## platinum silver sulfide (Pt2AgS3) in P-3m1
SOGGA results
cell volume per atom: 18 Å3/atom

## manganese silver aluminum sulfide (Mn2Ag2AlS6) in C2/m, (010) surface, thickness t = 10.1 Å
DFT-LDA results
density of states N(E) averaged over approximately EF ± 0.2 eV: 0.419 states/eV per atom
spin polarisation near the Fermi level: -17.65 %
max. atomic spin moment ms: 3.545 μ_B

## Cr1 F6 Ge2 in P-1
HSE results
calculated band gap: 3.3 eV

## Ag5Cu3 intermetallic in C2/m
GGA-PBEsol results
calculated band gap: 0.0 eV

## hafnium aluminum nitride (Hf3AlN) in Cmcm, cobalt at the aluminum position, sublattice concentration 1/6
r²SCAN results
substitution energy: 0.9 eV

## strontium bismuth oxide (Sr2Bi2O5) in Pnma
GGA-PBEsol results
formation energy: -2.0 eV atom⁻¹

## magnesium copper arsenide (MgCuAs) in P3m1, (11-20) surface, thickness t = 6.2 Å
GGA-PBEsol results
valence band maximum below the vacuum level: 4.4 eV

## Sc3RhZn8 intermetallic in Cm, neutral scandium vacancy (next to 3 Rh, 1 Sc and 12 Zn), 36-atom host supercell, chemical potentials taken from the elemental phases
SevenNet-0 (machine-learned potential) results
formation energy E_f: 2.4 eV

## Cd2SSe in I41/amd, (110) surface, 3.9 Å film
GGA-PBEsol results
E_vac − E_CBM: 4.3 eV

## ZrNiCuAl intermetallic in F-43m
GGA-PBEsol results
incompressibility: 155 GPa

## Ta3TiRh4Cu16 intermetallic in P-43m
PET-OMat-S (machine-learned potential) results
G_Hill: 70.41 GPa
modulus of elasticity (Hill average): 186.6 GPa
frequency of the highest optical mode at Γ in the computed cell: 382.0 cm^-1
enthalpy of mixing ΔH_mix from the F-43m end members TaRhCu4 and TiRhCu4: -1.194 meV/atom
polycrystalline Poisson's ratio ν (Hill average): 0.325
longitudinal sound velocity vl (polycrystalline): 5.010 km/s

## iron aluminum germanide (FeAlGe) in P4_2/mmc, cobalt at the iron position, sublattice concentration 1/8
HISS results
density of states N(E) averaged over approximately EF ± 0.4 eV: 0.353 states/eV per atom

## magnesium orthosilicate (Mg2SiO4) in I-42d, neutral oxygen vacancy, 56-atom host supercell, chemical potentials taken from the elemental phases
DFT-LDA results
remark: doubtful: it includes the strain energy of another functional's geometry
formation energy E_f: 6.6 eV

## Bi3Te2Se in P-3m1, In substituting for Bi (site 2 of 3), 1 in 18
HISS results
calculated highest occupied to lowest unoccupied eigenvalue gap: 0.037 eV

## Sr2Ca2SbBiO in I4mm, (100) surface, 11.9 Å film
HSE results
remark: doubtful
work function Φ: 3.2 eV

## Cl1 H2 La1 in R-3m
HISS results
calculated minimum direct band gap: 3.966 eV
hole eff. mass (directional harmonic avg.): 0.417 mₑ

## ordered Sn0.5Si0.3Ge0.2 in Cm
TPSS results
density of states N(E) averaged over approximately EF ± 0.4 eV: 0.090 states/eV per atom

## strontium lead tin oxide (Sr2PbSnO6) in P2_1/c, (010) surface, thickness t = 8.8 Å
HISS results
valence band maximum below the vacuum level: 7.4 eV

## TaNb2W2Mo intermetallic in Cmmm
r²SCAN results
length of lattice vector a: 3.219 Å
lattice parameter b: 4.597 Å
c: 13.57 Å
ρ: 13.74 g/cc
⟨dNN⟩: 2.770 Å
minimum nearest-neighbour distance: 2.765 Å

## potassium gold sulfide (KAuS3) in C2/c, (001) surface, thickness t = 6.9 Å
HISS results
E_vac − E_CBM: 2.4 eV

## Ti4TaV3C4 in R3m, neutral C vacancy (next to 3 Ti and 3 V), 24-atom cell
r²SCAN results
average outward displacement of the defect's nearest neighbors: 0.033 Å
displacement d_max of the most displaced host atom: 0.104 Å

## cesium aluminum telluride (CsAlTe2) in I4/mcm, (100) surface, thickness t = 9.0 Å
r²SCAN results
valence band maximum below the vacuum level: 5.5 eV

## Pd3NiZn2 intermetallic in Cmmm, (010) surface, thickness t = 6.3 Å
HSE results
remark: doubtful
work function Φ: 4.5 eV

## silver chromium titanium sulfide (AgCrTiS4) in P2, indium at the titanium position (site 2 of 2), sublattice concentration 1/4
HSE results
remark: doubtful: the moment doesn't fit the electron count, so bands are partly filled on this k-mesh
calculated largest gap near EF: 1.179 eV
calculated highest occupied to lowest unoccupied eigenvalue gap: 0.000 eV
net spin magnetic moment per cell: 11.75 μ_B
max. atomic spin moment ms: 3.025 μ_B

## titanium nickel arsenide (Ti2NiAs) in P2_1/m
MACE-MPA-0 (machine-learned potential) results
remark: without LO-TO splitting
top zone-centre optical mode: 228 cm^-1

## AgIn8 intermetallic in I4/mmm, (100) surface, thickness t = 19.6 Å
r2SCAN+rVV10 results
remark: doubtful: it includes the strain energy of another functional's geometry
surface formation energy: 0.6 J/m²

## Zr6In2N in Fm-3m, (111) surface, 15.4 Å film
optPBE-vdW results
density of states N(E) averaged over approximately EF ± 0.2 eV: 1.298 states/eV per atom

## indium gallium aluminum arsenide (In3GaAl4As8) in Pm, sulfur at the arsenic position (site 6 of 8), sublattice concentration 1/16
HSE results
calculated largest gap near EF: 1.256 eV
calculated highest occupied to lowest unoccupied eigenvalue gap: 0.000 eV

## thulium manganese germanide (TmMn2Ge2) in I4/mmm
PBEsol+SOC results
magnetization M: 1.0 μB per atom

## HfSnS4 in Pmc21, sheet, 1 layer
rVV10 results
valence band maximum below the vacuum level: 6.7 eV

## Ge3 Mo2 Si3 W1 in Cm, vanadium at the molybdenum position (next to 6 Ge and 4 Si), sublattice concentration 1/6
r²SCAN results
remark: doubtful: it includes the strain energy of another functional's geometry
substitution energy: 0.1 eV

## rubidium niobium fluoride (Rb2NbF6) in P-3m1
r²SCAN results
density of states N(E) averaged over approximately EF ± 0.4 eV: 0.829 states/eV per atom